Computed values

When the reaction Ru(C2H5)Cp(CO)* → RuCp(CO)* + C2H5* on Ru(10-11) is calculated with r²SCAN+rVV10//rev-vdW-DF2 (remark: this method puts whole depositions too far uphill; a bond is so stretched that an adsorbate may be little more than its pieces), the reaction energy (each species adsorbed separately) is -0.46 eV. We ran r²SCAN+rVV10//rev-vdW-DF2 on scission of chemisorbed SiH<sub>2</sub>CH<sub>3</sub> into adsorbed CH<sub>3</sub> and adsorbed SiH<sub>2</sub> on CsCl-type RuSi(110) with Ru/Si termination (remark: not checked against measurements) and found that its reaction energy (each species adsorbed separately) is 1.11 eV. We ran RPBE//rev-vdW-DF2 on the reaction CH3NHCH2CH* → CH3NCH2CH* + H* on Ni/Si-terminated NiSi(111) (remark: not checked against measurements) and found that its reaction energy (each species adsorbed separately) is -0.49 eV. When the reaction N-H* + N-SiH(NMe2)2* → (N)2SiH(NMe2)* + HNMe2 (later ligand exchange; following N-H* + SiH(NMe2)3 → N-SiH(NMe2)2* + HNMe2; the grafted Si is bonded to one NH of the surface) on β-Si<sub>3</sub>N<sub>4</sub>(0001) bearing 6.0 NH<sub>2</sub> groups and 6.0 NH groups per nm² (1.50 nm² cell) is calculated with r²SCAN+rVV10 (remark: not checked against measurements; may be largely strain), the reaction energy (to the separated products) is 1.39 eV, the reaction energy (to the adsorbed products, before desorption) is 1.10 eV and the desorption energy of the gaseous product is 0.29 eV. When the surface reaction NH<sub>3</sub>(ads) + I(ads) → NH<sub>2</sub>(ads) + HI(ads) on Mo(321) is calculated with r²SCAN+rVV10//rev-vdW-DF2 (remark: not checked against measurements), the reaction energy (each species adsorbed separately) is 1.28 eV. When CH<sub>3</sub>NH<sub>2</sub>(ads) → CH<sub>3</sub>(ads) + NH<sub>2</sub>(ads) on NbSi<sub>2</sub>(10-12) with Si termination is calculated with rev-vdW-DF2 (remark: not checked against measurements; the surface itself rearranges), the reaction energy (each species adsorbed separately) is -1.36 eV. We ran RPBE//rev-vdW-DF2 on the reaction cyclo[CH2CH2CH2CH2CH2CH2CH2CH2]* → cyclo[CH2CH2CH2CH2CH2CH2CH2CH]* + H* on Ir(111) (remark: not checked against measurements) and found that its reaction energy (each species adsorbed separately) is 0.13 eV. We ran ωB97M-V//r²SCAN+rVV10 on the reaction O-H* + HfCl4 → O-HfCl3* + HCl at a full inhibitor layer of butanethiol (bound by BuSH + OH* → C4H9S* + H2O; 3.1 per nm²) on amorphous Ta<sub>2</sub>O<sub>5</sub> surface with an OH density of 4.7 nm⁻² (1.27 nm² cell) (remark: not checked against measurements; one patch of a glass that a learned potential made; the slab has a lower form) and found that its reaction energy (from the separated reactants to the separated products) is -0.85 eV. When the reaction Ti(N(CH3)2)3(Cp)* + H* → Ti(N(CH3)2)3* + CpH* on Si-terminated C54-TiSi2(111) is calculated with optB88-vdW//rev-vdW-DF2 (remark: this method puts whole depositions too far uphill), the reaction energy (each species adsorbed separately) is -0.04 eV. We ran r²SCAN+rVV10//rev-vdW-DF2 on the reaction CHCHO* → HCO* + CH* on Pt(111) (remark: not checked against measurements) and found that its reaction energy (each species adsorbed separately) is -0.57 eV. We ran optB88-vdW//r²SCAN+rVV10 on the reaction O-H* + WCl5 → O-WCl4* + HCl on amorphous SiO<sub>2</sub> surface with an OH density of 4.1 nm⁻² (1.45 nm² cell) (remark: not checked against measurements; one patch of a glass that a learned potential made; the slab has a lower form) and found that its reaction energy (from the separated reactants to the adsorbed products) is -0.64 eV, its reaction energy (from the separated reactants to the separated products) is -0.58 eV, its reaction energy (from the separated reactants to the separated products, with the surface annealed) is -0.72 eV and its desorption energy of the gaseous product is 0.06 eV. When the decomposition of chemisorbed or physisorbed SiCl<sub>2</sub>F to surface-bound SiClF and Cl on Co/Si-terminated CoSi(100) is calculated with optB88-vdW//rev-vdW-DF2 (remark: not checked against measurements), the reaction energy (each species adsorbed separately) is 0.29 eV. We ran optB88-vdW//r²SCAN+rVV10 on the reaction O-H* + RuCpEt(CO)2 → O-Ru(C5H5)(CO)2* + C2H6 (RuCpEt(CO)2 = dicarbonyl(cyclopentadienyl)(ethyl)ruthenium) on hydroxylated monoclinic ZrO<sub>2</sub>(-111) facet bearing 4.5 bridging OH groups per square nanometer (1.33 nm² cell) (remark: not checked against measurements) and found that its reaction energy (from the separated reactants to the adsorbed products) is -1.23 eV, its reaction energy (from the separated reactants to the separated products) is -0.87 eV and its desorption energy of the gaseous product is 0.36 eV. When SiCl<sub>2</sub>I* → SiClI* + Cl* on the Si-terminated TaSi<sub>2</sub>(10-12) surface is calculated with optB88-vdW//rev-vdW-DF2 (remark: not checked against measurements), the reaction energy (each species adsorbed separately) is -0.07 eV. We ran r²SCAN+rVV10//rev-vdW-DF2 on CCHCCHC(a) → CCHC(a) + CHC(a) on the nickel (111) surface (remark: not checked against measurements) and found that its reaction energy (each species adsorbed separately) is 0.52 eV. We ran r²SCAN+rVV10//rev-vdW-DF2 on W(OH)F<sub>4</sub>* → WOF<sub>4</sub>* + H* on W(110) (remark: this method puts whole depositions too far uphill) and found that its reaction energy (each species adsorbed separately) is -0.88 eV. When the reaction Si-C + HF → Si-F + H-C of one molecule with one Si-C bond in hydrogenated amorphous silicon carbonitride (SiCN:H) with 39% H (modelled as Si36N22C28H54) (at one 1.89 Å bond picked as typical, with the attacked Si bonded to 3 N and 1 C, and the leaving C to 2 H and 2 Si at angles of 107°, 110° and 115° to the bond) is calculated with PBE0-D3(BJ) on r²SCAN+rVV10 geometries (remark: the same calculation in r2SCAN+rVV10 missed its lab check on reaction energies; the glass is a bond-switching model), the reaction energy (from the free gas and the empty glass, negative if favourable) is -0.41 eV. We ran rev-vdW-DF2//r²SCAN+rVV10 on the reaction O-H* + HfI4 → O-HfI3* + HI at a full inhibitor layer of bis(dimethylamino)dimethylsilane (bound by SiMe2(NMe2)2 + H* → SiC4H12N* + C2H7N; 1.7 per nm²) on amorphous HfO<sub>2</sub> surface with an OH density of 6.7 nm⁻² (1.19 nm² cell) (remark: not checked against measurements; one patch of a glass that a learned potential made; other bonds change too) and found that its reaction energy (from the separated reactants to the adsorbed products) is -2.30 eV. When the etch step *OH + *OH → *O + H2O(g) (H2O forming from OH and a neighbouring OH; once the site has reacted with 2 HBr) on bare TiO<sub>2</sub>-terminated tetragonal SrTiO<sub>3</sub>(001) (1.21 nm² cell) is calculated with ωB97M-V//r²SCAN+rVV10 (remark: not checked against measurements; the initial surface may have a lower form), the reaction energy (to the separated products) is 2.22 eV and the reaction energy (to the adsorbed products, before desorption) is 0.86 eV. We ran RPBE//rev-vdW-DF2 on the reaction MoH2Cp2* → MoHCp2* + H* on Si-terminated Mo3Si(110) (remark: this method puts whole depositions too far uphill) and found that its reaction energy (each species adsorbed separately) is -0.06 eV. We ran RPBE//r²SCAN+rVV10 on the reaction SH* → S* + H* (decomposition of an adsorbed fragment; the group's H moves to a surface Si atom that is two bonds from its site, and its S atom bonds to a surface Si atom that is two bonds from its site) at the two atoms of one dimer (Si-SH and Si-H) on otherwise adsorbate-free Si(001)-(2×1) (2.36 nm² cell) (remark: not checked against measurements) and found that its reaction energy (to the product, at the best site found) is -0.44 eV. We ran RPBE//rev-vdW-DF2 on the reaction (MeCp)* → cyclo[C(CH2)CHCHCHCH]* + H* on Al/Sc-terminated Al3Sc(111) (remark: not checked against measurements) and found that its reaction energy (each species adsorbed separately) is 0.29 eV. When the reaction MoI2* + H* → MoI* + HI* on Mo/N-terminated β-Mo2N(001) is calculated with r²SCAN+rVV10//rev-vdW-DF2 (remark: this method puts whole depositions too far uphill; the program warned about an electronic state), the reaction energy (each species adsorbed separately) is 2.45 eV. We ran RPBE//rev-vdW-DF2 on the reaction CoCl* → Co* + Cl* on Al/Co-terminated CoAl(110) (remark: this method puts whole depositions too far uphill; the program warned about an electronic state; may include the slab's own magnetism) and found that its reaction energy (each species adsorbed separately) is 0.27 eV. We ran HSE06-D3(BJ)//r²SCAN+rVV10 on the reaction aniline → NHPh* + H* (by N-H scission, opening one of the surface's Si-Ge bonds) on Si<sub>0.5</sub>Ge<sub>0.5</sub>(100)-(2×1):H (1 H per dimer atom) (1.22 nm² cell) (remark: not checked against measurements; one random arrangement of the alloy) and found that its reaction energy (from the separated reactants to the adsorbed products) is -0.53 eV. We ran optB88-vdW//r²SCAN+rVV10 on the reaction O-H* + HfCpCl3 → O-HfCl3* + CpH (HfCpCl3 = trichloro(cyclopentadienyl)hafnium) on amorphous MoO3 with 4.1 OH per nm² (a model of molybdenum's native oxide) (1.46 nm² cell) (remark: not checked against measurements; one patch of a glass that a learned potential made) and found that its reaction energy (from the separated reactants to the adsorbed products) is -0.76 eV, its reaction energy (from the separated reactants to the separated products) is -0.31 eV, its reaction energy (from the separated reactants to the separated products, with the surface annealed) is -0.58 eV and its desorption energy of the gaseous product is 0.45 eV. When the reaction O-H* + Mo(NtBu)2(NMe2)2 → O-Mo(NtBu)2(NMe2)* + HNMe2 (Mo(NtBu)2(NMe2)2 = bis(tert-butylimido)bis(dimethylamido)molybdenum) at a full inhibitor layer of bis(dimethylamino)dimethylsilane (bound by SiMe2(NMe2)2 + H* → SiC4H12N* + C2H7N; 1.8 per nm²) on amorphous Al2O3 with 7.2 OH per nm² (1.11 nm² cell) is calculated with HSE06-D3(BJ)//r²SCAN+rVV10 (remark: not checked against measurements; one patch of a glass that a learned potential made; the slab has a lower form), the reaction energy (from the separated reactants to the adsorbed products) is -0.03 eV. When CH<sub>3</sub>N(CH<sub>3</sub>)CH<sub>2</sub>CN(CH<sub>3</sub>)CH<sub>3</sub>* → CH<sub>3</sub>N(CH<sub>2</sub>)CH<sub>2</sub>CN(CH<sub>3</sub>)CH<sub>3</sub>* + H* on Co(0001) is calculated with rev-vdW-DF2 (remark: not checked against measurements), the reaction energy (each species adsorbed separately) is -0.10 eV. When the reaction [C6H6N]* + MoOCl4 → Cl* + [C6H6N]MoOCl3 at a full inhibitor layer of aniline (bound by aniline → C6H6N* + ½ H2; 4.5 per nm²) on bare TiN(100) (1.78 nm² cell) is calculated with rev-vdW-DF2//r²SCAN+rVV10 (remark: not checked against measurements; other bonds change too), the reaction energy (from the separated reactants to the adsorbed products) is -0.54 eV and the reaction energy (from the separated reactants to the separated products) is -0.01 eV. When the reaction Si-N + NH3 → Si-NH2 + H-N of one molecule with one Si-N bond in silicon-rich hydrogenated amorphous silicon nitride (SiN:H) with 13% H (modelled as Si52N56H16) (lowest found in a search over such bonds) is calculated with PBE0-D3(BJ) on r²SCAN+rVV10 geometries (remark: the same calculation in r2SCAN+rVV10 missed its lab check on reaction energies; the glass is a bond-switching model), the reaction energy (from the free gas and the empty glass, negative if favourable) is -1.00 eV. When the reaction Cl* + H* → HCl(g) (recombinative desorption) at neighbouring atoms of two dimers in one row (Ge-Cl and Ge-H) on otherwise H-covered Ge0.875Sn0.125(001)-2×1, strained to the lattice of Ge (−1.9%) (2.56 nm² cell) is calculated with RPBE//r²SCAN+rVV10 (remark: not checked against measurements; one random arrangement of the alloy), the reaction energy (to the separated products) is 1.42 eV, the reaction energy (to the adsorbed products, before desorption) is 1.72 eV and the desorption energy of the gaseous product is -0.30 eV. When CH<sub>4</sub>* → CH<sub>3</sub>* + H* on Rh(111) at a CH<sub>3</sub> precoverage of 6.0 nm⁻² (1.01 nm² cell) is calculated with RPBE//rev-vdW-DF2 (remark: not checked against measurements; the search may have missed a lower arrangement of the layer), the reaction energy (each species adsorbed separately) is 0.61 eV.